Computed values

At the r2SCAN+rVV10 level, Cs2CaSnCl6 (Fm-3m) shows a formation energy of -2.18 eV per atom.

According to r²SCAN, LiYPtGe (#216) has a formation energy of -0.78 eV per atom.

According to PBEsol, YPd6Pb (#225) has a formation energy of -0.57 eV per atom.

At the r2SCAN+rVV10 level, NiP8 (#12) shows a formation energy of -0.11 eV per atom.

At the r²SCAN level, Li4Be2P2S (#139) shows a formation energy of -0.91 eV per atom.

According to r²SCAN, Hf4Sn3B4 (#160) has a formation energy of -0.69 eV per atom.

According to rev-vdW-DF2, Lu2ZrO4I2 (#139) has a formation energy of -2.99 eV per atom.

According to r2SCAN+rVV10, Na2CdSe2 (Cmc21) has a formation energy of -1.07 eV per atom.

At the r²SCAN level, SrPd3P (P4mm) shows a formation energy of -0.84 eV per atom.

According to r²SCAN, PdPo3Te2 (#164) has a formation energy of -0.12 eV per atom.

At the r²SCAN level, Mg4Cd2In2Te (#164) shows a formation energy of -0.04 eV per atom.

According to r²SCAN, Lu(TeO3)F (#11) has a formation energy of -2.63 eV per atom.

At the r²SCAN level, fcc MoH shows a formation energy of 0.06 eV per atom.

At the r²SCAN level, NaC3 (#164) shows a formation energy of 0.01 eV per atom.

According to r2SCAN+D4, BiO(IO3) (P21/c) has a formation energy of -0.84 eV per atom.

According to r²SCAN, LiPt2Zn (#139) has a formation energy of -0.64 eV per atom.

According to r2SCAN+D4, NbSeCl (#186) has a formation energy of -1.32 eV per atom.

At the r²SCAN level, Cu2ZnTiTe4 (#31) shows a formation energy of -0.39 eV per atom.

At the r2SCAN+rVV10 level, NaCrSe (#129) shows a formation energy of -0.72 eV per atom.

According to r2SCAN+rVV10, Zn2P2S6 (#2) (spin polarization neglected) has a formation energy of -0.52 eV per atom.

According to HSE06, SnSiO4 (#63) has a formation energy of -2.18 eV per atom.

At the r2SCAN+rVV10 level, Cs2GeCl4 (#42) shows a formation energy of -1.80 eV per atom.

At the PBEsol level, Li2CuSi (F-43m) shows a formation energy of -0.30 eV per atom.

At the r2SCAN+rVV10 level, Cs3Sb2Br9 (P-3m1) shows a formation energy of -1.35 eV per atom.